crystal & space group & functional & result \\
\hline
tetragonal ordered Co$_{3}$Ge$_{0.5}$Si$_{0.5}$ & P4/mmm & r2SCAN meta-GGA & mean Bader basin volume (Co) 10.6 Å³; mean Bader basin volume (Ge) 12.7 Å³; mean Bader basin volume (Si) 11.5 Å³ \\
Ra3Hf2O7 & I4/mmm & r2SCAN meta-GGA & mean Bader basin volume (Ra) 26.4 Å³; mean Bader basin volume (Hf) 9.9 Å³; mean Bader basin volume (O) 14.3 Å³ \\
cubic Cs$_{2}$LiGdI$_{6}$ & Fm-3m & r²SCAN+rVV10 & mean Bader basin volume (Cs) 42.7 Å³; mean Bader basin volume (Li) 4.1 Å³; mean Bader basin volume (Gd) 17.8 Å³; mean Bader basin volume (I) 52.3 Å³ \\
monoclinic LiBaPmSe$_{3}$ & P2$_{1}$/m & r²SCAN+rVV10 & mean Bader basin volume (Li) 3.5 Å³; mean Bader basin volume (Ba) 27.8 Å³; mean Bader basin volume (Pm) 19.3 Å³; mean Bader basin volume (Se) 39.3 Å³ \\
monoclinic HfTi$_{4}$Nb & P2$_{1}$/m & r2SCAN meta-GGA & mean Bader basin volume (Hf) 24.5 Å³; mean Bader basin volume (Ti) 15.9 Å³; mean Bader basin volume (Nb) 23.2 Å³ \\
BaSr2Al2As4 & C2/m & r²SCAN+rVV10 & mean Bader basin volume (Ba) 27.8 Å³; mean Bader basin volume (Sr) 22.0 Å³; mean Bader basin volume (Al) 8.1 Å³; mean Bader basin volume (As) 43.5 Å³ \\
monoclinic Sr$_{2}$MnTaO$_{6}$ & C2/m & r²SCAN+U & mean Bader basin volume (Sr) 15.8 Å³; mean Bader basin volume (Mn) 7.7 Å³; mean Bader basin volume (Ta) 8.8 Å³; mean Bader basin volume (O) 12.9 Å³ \\
tetragonal Rb$_{2}$K$_{4}$Co$_{2}$O$_{5}$ & P4$_{2}$/mnm & r²SCAN+U & mean Bader basin volume (Rb) 28.1 Å³; mean Bader basin volume (K) 20.1 Å³; mean Bader basin volume (Co) 16.7 Å³; mean Bader basin volume (O) 18.6 Å³ \\
monoclinic TlAuZrTe$_{3}$ & P2$_{1}$/m & r²SCAN+rVV10 & mean Bader basin volume (Tl) 30.1 Å³; mean Bader basin volume (Au) 23.5 Å³; mean Bader basin volume (Zr) 14.8 Å³; mean Bader basin volume (Te) 36.0 Å³ \\
orthorhombic Ca$_{3}$Zn$_{2}$Ga$_{3}$ & Cmcm & r2SCAN meta-GGA & mean Bader basin volume (Ca) 15.0 Å³; mean Bader basin volume (Zn) 22.6 Å³; mean Bader basin volume (Ga) 28.7 Å³ \\
rhombohedral Na$_{4}$CePu$_{3}$S$_{8}$ & R-3m & r2SCAN meta-GGA & mean Bader basin volume (Na) 9.6 Å³; mean Bader basin volume (Ce) 20.0 Å³; mean Bader basin volume (Pu) 20.6 Å³; mean Bader basin volume (S) 33.2 Å³ \\
cubic Y$_{2}$HgS$_{4}$ & Fd-3m & r²SCAN+rVV10 & mean Bader basin volume (Y) 14.3 Å³; mean Bader basin volume (Hg) 25.7 Å³; mean Bader basin volume (S) 30.6 Å³ \\